Computed values

Compound	Case	Theory	Remark	Result
amorphous HfO2 with 6.7 OH per nm²	HfI4 adsorbed on a full inhibitor layer of bis(dimethylamino)dimethylsilane (bound by SiMe2(NMe2)2 + H* → SiC4H12N* + C2H7N; 1.7 per nm²), less one molecule per cell,, 1.19 nm² cell	transition-state theory on HSE06-D3(BJ)//r2SCAN+rVV10	not checked against measurements; one patch of a glass that a learned potential made; with estimated vibrations	log10 of the rate constant of molecular desorption in s⁻¹ (150 °C) -4.0; log10 of the rate constant of molecular desorption in s⁻¹ (250 °C) 0.4; log10 of the rate constant of molecular desorption in s⁻¹ (350 °C) 3.3
amorphous WO3 with 4.1 OH per nm² (a model of tungsten's native oxide)	H2 adsorbed on a full inhibitor layer of ethanol (bound by EtOH + OH* → C2H5O* + H2O; 3.4 per nm²), 1.46 nm² cell, gas at 10 Pa	transition-state theory on HSE06-D3(BJ)//r2SCAN+rVV10	r2SCAN+rVV10 missed its lab check on layers' densities and losses; one patch of a glass that a learned potential made	log10 of the equilibrium fractional coverage by the intact molecule, ignoring reactions (250 °C) -7.2
TiN (100), bare	RuO4 adsorbed on a full inhibitor layer of butanoic acid (bound by nPrCOOH → C4H7O2* + ½ H2; 5.6 per nm²), less one molecule per cell,, 1.78 nm² cell	r2SCAN+rVV10	-	shortest distance from the molecule's O to the surface's Ti 1.77 Å; height of the precursor's Ru above the undisturbed layer's top heavy atom -3.8 Å; net Bader charge of the adsorbed molecule -1.93 e
amorphous Al2O3 with 7.2 OH/nm²	isopropoxodimethylaluminium adsorbed on a full inhibitor layer of (dimethylamino)trimethylsilane (bound by SiMe3(NMe2) + H* → SiC3H9* + C2H7N; 2.7 per nm²), 1.11 nm² cell, gas at 10 Pa	transition-state theory on r2SCAN+rVV10	not checked against measurements; one patch of a glass that a learned potential made; the slab has a lower form; with estimated vibrations	log10 of the equilibrium fractional coverage by the intact molecule, ignoring reactions (250 °C) -5.0
amorphous SiO2 with 4.1 OH/nm²	reaction AlHMe2 → AlC2H6* + H* (AlHMe2 = hydridodimethylaluminium) at a full inhibitor layer of (dimethylamino)trimethylsilane (bound by SiMe3(NMe2) + H* → SiC3H9* + C2H7N; 2.8 per nm²), 1.45 nm² cell, gas at 10 Pa	transition-state theory on rev-vdW-DF2//r2SCAN+rVV10	not checked against measurements; one patch of a glass that a learned potential made; the slab has a lower form; with estimated vibrations	log10 of the net rate per site in s⁻¹, ignoring competing reactions (150 °C) -5.8; log10 of the net rate per site in s⁻¹, ignoring competing reactions (250 °C) -5.2; log10 of the net rate per site in s⁻¹, ignoring competing reactions (350 °C) -4.7
Ru (0001), bare	reaction TaCl5 → TaCl4* + Cl* at a full inhibitor layer of (dimethylamino)trimethylsilane (bound by SiMe3(NMe2) → SiC5H14N* + ½ H2; 1.9 per nm²), 1.57 nm² cell	r2SCAN+rVV10	may include the layer's own decomposition; the inhibitors move aside, over an unknown barrier	Bader charge of the reacting Ru atom at the transition state 0.10 e
amorphous Si3N4 with 4.3 × 10¹⁴ F/cm² and 4.3 × 10¹⁴ NH/cm²	reaction Hf(NEtMe)4 → Hf(NEtMe)3* + NEtMe* (opening one of the surface's Si-N bonds; Hf(NEtMe)4 = tetrakis(ethylmethylamido)hafnium), 1.16 nm² cell	optB88-vdW//r2SCAN+rVV10	not checked against measurements; its edge-sharing tetrahedra may be unusually reactive; one patch of a glass that a learned potential made; the slab has a lower form	reaction energy (from the separated reactants to the adsorbed products) -1.77 eV
W (110), bare	H2O adsorbed on a full inhibitor layer of benzenethiol (bound by PhSH → C6H5S* + ½ H2; 2.0 per nm²), 1.48 nm² cell	r2SCAN+rVV10	this method missed its lab check on layers' densities and losses	molecular adsorption energy (negative if bound) -0.35 eV
Cu (111), bare	reaction Hf(MeCp)2Me2 → C14H19Hf* + H* (by C-H scission; Hf(MeCp)2Me2 = dimethylbis(methylcyclopentadienyl)hafnium) at a full inhibitor layer of butanethiol (bound by BuSH → C4H9S* + ½ H2; 6.1 per nm²), 1.48 nm² cell, gas at 10 Pa	transition-state theory on rev-vdW-DF2//r2SCAN+rVV10	not checked against measurements; a surface atom is drawn up, over an unknown barrier; from a constrained structure, not a true saddle; with estimated vibrations	Arrhenius activation energy of the reaction from the adsorbed state (250 °C) 3.89 eV; log10 of the rate constant of the reaction from the adsorbed state in s⁻¹ (250 °C) -23.3; log10 of the reaction probability per collision (250 °C) -38.5
Mo (110), bare	reaction MoF6 → MoF4* + F* + F* at a full inhibitor layer of (dimethylamino)trimethylsilane (bound by SiMe3(NMe2) → SiC5H14N* + ½ H2; 2.0 per nm²), less one molecule per cell,, 1.54 nm² cell, gas at 10 Pa	transition-state theory on r2SCAN+rVV10	not checked against measurements; from a constrained structure, not a true saddle; other bonds change too; with estimated vibrations	log10 of the net rate per site in s⁻¹, ignoring competing reactions (250 °C) 4.2; log10 of the net rate per site in s⁻¹, ignoring competing reactions (400 °C) 4.1; log10 of the net rate per site in s⁻¹, ignoring competing reactions (550 °C) 4.1
wurtzite CoO(0001) with 5.7 bridging OH per nm² (a model of cobalt's native oxide)	reaction Mo(NtBu)2(NMe2)2 → Mo(NtBu)2(NMe2)* + NMe2* (Mo(NtBu)2(NMe2)2 = bis(tert-butylimido)bis(dimethylamido)molybdenum), 1.40 nm² cell, gas at 10 Pa	transition-state theory on HSE06-D3(BJ)//r2SCAN+rVV10	r2SCAN+rVV10 missed its lab check on sticking probabilities; a lower path may exist; with estimated vibrations	log10 of the rate constant of the reaction from the adsorbed state in s⁻¹ (250 °C) 3.6
Cl-passivated Si(100)-2×1 with each dimer atom bonded to one Cl	reaction Cl* + Hf(MeCp)2Me(OMe) → Me* + Hf(MeCp)2Cl(OMe) (Hf(MeCp)2Me(OMe) = methoxo(methyl)bis(methylcyclopentadienyl)hafnium), 1.18 nm² cell, gas at 10 Pa	transition-state theory on r2SCAN+rVV10	this method missed its lab check on sticking probabilities; a lower path may exist; the saddle covers only part of the step	log10 of the net rate per site in s⁻¹, ignoring competing reactions (150 °C) -4.8; log10 of the net rate per site in s⁻¹, ignoring competing reactions (250 °C) -4.4; log10 of the net rate per site in s⁻¹, ignoring competing reactions (350 °C) -4.2; log10 of the net rate per site in s⁻¹, ignoring competing reactions (450 °C) -4.0